Computed values

| crystal | system | method | remark | minimum Hirshfeld spin population on a single CO ligand | max. Hirshfeld spin population per carbonyl ligand |
|---|---|---|---|---|---|
| gaseous MnBr(CO)5⁻ | doublet, anion of: bromopentacarbonylmanganese | ωB97X-D3(BJ) | - | 0.00 | 0.06 |
| gaseous IrF(CO)3⁻ | doublet, anion of: tricarbonylfluoroiridium | ωB97X-D3(BJ) | - | 0.07 | 0.37 |
| gaseous Ir(C5Me5)(CO)2⁻ | doublet, anion of: dicarbonyl(pentamethylcyclopentadienyl)iridium | ωB97X-D3(BJ) | the ion is at best metastable | 0.14 | 0.31 |
| gaseous Fe(C2H4)(CO)4⁺ | doublet, cation of: tetracarbonyl(ethylene)iron | ωB97X-D3(BJ) | - | 0.01 | 0.03 |
| gaseous RhBr(CO)3⁻ | doublet, anion of: bromotricarbonylrhodium | ωB97X-D3(BJ) | - | 0.13 | 0.20 |
| gaseous MnH(CO)4⁻ | doublet, anion of: tetracarbonylhydridomanganese | ωB97X-D3(BJ) | - | 0.00 | 0.16 |